First-principles data

CaAl$_2$C$_2$ (calcium aluminum carbide) (space group P$\bar{3}$m1, trigonal) was studied in r²SCAN, where its shear modulus equals 117 GPa and its Young's modulus equals 271 GPa.
Within r²SCAN, Ba$_2$FeNi$_2$N$_2$ (barium iron nickel nitride) (space group Cmce, orthorhombic) is found to have a shear modulus of 27 GPa and a Young's modulus of 71 GPa.
Within r²SCAN, Ti5MoC6 (space group C2/m) is found to have a shear modulus of 207 GPa and a Young's modulus of 498 GPa.
Within r2SCAN+U, LuFeO$_3$ (lutetium iron oxide) (space group R3c, rhombohedral) is found to have a shear modulus of 75 GPa and a Young's modulus of 196 GPa.
ReN (space group Pm-3m) was studied in r²SCAN, where its shear modulus equals 199 GPa and its Young's modulus equals 511 GPa.
Pd5Se (space group C2/m) was studied in r²SCAN, where its shear modulus equals 37 GPa and its Young's modulus equals 102 GPa.
Within r²SCAN, Hf$_4$MnSb$_2$ (hafnium manganese antimonide) (space group I4/mcm, tetragonal) is found to have a shear modulus of 54 GPa and a Young's modulus of 135 GPa.
Within r²SCAN, TiNb$_3$N$_4$ (titanium niobium nitride) (space group Pm$\bar{3}$m, cubic) is found to have a shear modulus of 148 GPa and a Young's modulus of 383 GPa.
YCo3Al2 (space group P6/mmm) was studied in PBEsol, where its shear modulus equals 79 GPa and its Young's modulus equals 199 GPa.
Within r²SCAN, Fe$_2$Zn$_2$C (iron zinc carbide) (space group P$\bar{3}$m1, trigonal) is found to have a shear modulus of 91 GPa and a Young's modulus of 229 GPa.
Within r²SCAN, V2MoO8 (space group C2/m) is found to have a shear modulus of 81 GPa and a Young's modulus of 209 GPa.
CrCs$_{10}$As$_{14}$O$_4$I$_2$ (space group P1, triclinic) was studied in r2SCAN+rVV10, where its shear modulus equals 4 GPa and its Young's modulus equals 11 GPa.
Sn2(PO4)Cl (space group P21) was studied in r2SCAN+rVV10, where its shear modulus equals 14 GPa and its Young's modulus equals 34 GPa.
Zn$_{11}$Fe$_2$O$_{14}$ (zinc iron oxide) (space group P2/m, monoclinic) was studied in r2SCAN+U, where its shear modulus equals 46 GPa and its Young's modulus equals 125 GPa.
Within r2SCAN+U, SrV$_2$O$_5$ (strontium vanadium oxide) (space group C2/c, monoclinic) is found to have a shear modulus of 29 GPa and a Young's modulus of 74 GPa.
Within r²SCAN, Ca$_3$Ti$_2$VN$_6$ (calcium titanium vanadium nitride) (space group P$\bar{1}$, triclinic) is found to have a shear modulus of 59 GPa and a Young's modulus of 154 GPa.
Within r2SCAN+rVV10, intermetallic MgGaBi (space group P3m1, trigonal) is found to have a shear modulus of 15 GPa and a Young's modulus of 41 GPa.
Co$_3$Pd$_2$Cu$_4$H$_5$ (cobalt palladium copper hydride) (space group I4/mmm, tetragonal) was studied in r²SCAN, where its shear modulus equals 56 GPa and its Young's modulus equals 151 GPa.
Be$_2$Sb$_2$O$_7$ (space group P$\bar{1}$, triclinic) was studied in PBEsol, where its shear modulus equals 94 GPa and its Young's modulus equals 235 GPa.
Within r²SCAN, Th$_2$Mn$_3$Si (thorium manganese silicide) (space group R$\bar{3}$m, rhombohedral) is found to have a shear modulus of 46 GPa and a Young's modulus of 113 GPa.
Within r2SCAN+rVV10, CdIn$_2$SnAs$_4$ (cadmium indium tin arsenide) (space group I$\bar{4}$2m, tetragonal) is found to have a shear modulus of 27 GPa and a Young's modulus of 70 GPa.
Within r2SCAN+rVV10, Sb$_2$B$_3$N$_3$TeI (space group R32, rhombohedral) is found to have a shear modulus of 29 GPa and a Young's modulus of 73 GPa.
Within r2SCAN+rVV10, Nb2VS4 (space group Pmmn) is found to have a shear modulus of 76 GPa and a Young's modulus of 184 GPa.
BaC2 (space group Cmcm) was studied in r²SCAN, where its shear modulus equals 37 GPa and its Young's modulus equals 96 GPa.
MnGeO$_4$ (space group P2/c, monoclinic) was studied in r²SCAN, where its shear modulus equals 151 GPa and its Young's modulus equals 376 GPa.
double perovskite MnNiLa$_2$O$_6$ (space group P2$_1$/c, monoclinic) was studied in r2SCAN+U, where its shear modulus equals 82 GPa and its Young's modulus equals 211 GPa.
Within r2SCAN+rVV10, Sb$_4$S$_3$ (space group R$\bar{3}$m, rhombohedral) is found to have a shear modulus of 20 GPa and a Young's modulus of 51 GPa.
ScPdAs (scandium palladium arsenide) (space group F$\bar{4}$3m, cubic) was studied in r²SCAN, where its shear modulus equals 43 GPa and its Young's modulus equals 114 GPa.
VCr2B4 (space group Immm) was studied in r²SCAN, where its shear modulus equals 222 GPa and its Young's modulus equals 502 GPa.
Within r²SCAN, intermetallic TiCrSn$_4$ (space group F222, orthorhombic) is found to have a shear modulus of 34 GPa and a Young's modulus of 87 GPa.
VPd6Sn (space group P4/mmm) was studied in r²SCAN, where its shear modulus equals 70 GPa and its Young's modulus equals 184 GPa.
intermetallic Mn$_3$Co$_4$Pt (space group P$\bar{6}$m2, hexagonal) (spin polarization neglected) was studied in r²SCAN, where its shear modulus equals 135 GPa and its Young's modulus equals 350 GPa.